| Compound | Space group | Method | Heat of formation [eV/atom] |
|---|---|---|---|
| Zn2TiSe4 | No. 121 | SevenNet-0 (machine-learned potential) | -0.80 |